| Crystal | Space group | Case | Theory | Remark | Conduction-band effective mass [m_e] |
|---|---|---|---|---|---|
| GeS6Sn2 | R-3 | - | optPBE-vdW | - | 0.45 |
| In3N7Sc4 | I4/mmm | (001) biaxial strain, ε = -1% | r²SCAN | - | 0.33 |
| CH4N2Se | P-421m | - | r2SCAN+D3(BJ) | doubtful | 1.83 |
| Bi2HgO4 | C2/m | - | HISS | doubtful | 0.92 |
| AgAlCd2Se4 | Cm | - | GGA-PBEsol | doubtful: the gap is so narrow that the bands may be inverted | 0.07 |
| Al4As5In2Sb | P3m1 | (0001) biaxial strain, ε = +0.5% | HSE06 | - | 0.11 |
| O15Pb5Sb3Ta | P3m1 | - | mBJ | - | 0.52 |
| NbSe2Cl2 | - | sheet | LDA | - | 1.31 |
| GeHf2In4O12 | P1 | - | r²SCAN | - | 0.30 |
| MnN2O2 | P-3m1 | - | TASK | doubtful | 1.59 |
| Cu2GaAlO4 | P-3m1 | +1.6% biaxial strain in the (0001) plane | revTPSS | - | 0.52 |
| AlB4N5 | I-4m2 | (100) biaxial strain, ε = -0.5% | LAK | - | 0.51 |
| C4H10Se | P1 | (010) biaxial strain, ε = +1% | LDA | doubtful | 1.51 |
| Bi2PbS4 | R-3m | - | GAM | - | 0.27 |
| C6H8I2N2Ni | P2/c | - | LDA | - | 1.85 |
| C11H17NO3 | P1 | +0.75% uniaxial strain along [001] | r2SCAN+D3(BJ) | doubtful | 4.85 |
| BaSe | Pm-3m | - | GGA-PBEsol | - | 0.30 |
| In6O12W | R-3 | [0001] axis strained uniaxially by +1.2% | GGA-PBEsol | - | 0.24 |
| CaO4Sr | C2/m | external pressure of 12 GPa | LDA | - | 0.58 |
| CCuNO | P21/m | (001) biaxial strain, ε = +0.75% | HSE06+D3 | - | 2.69 |
| LiZn2GaO4 | I-42m | - | r²SCAN | - | 0.30 |
| As4CsN3O6 | P6/mmm | [1-100], [11-20] shear strain component = +5.4% | GAM | - | 0.46 |
| BiO2TeY | P21/m | - | optPBE-vdW | - | 0.80 |
| O6Pd2SeTe | Cm | [010] axis strained uniaxially by +2% | mBEEF | doubtful | 0.99 |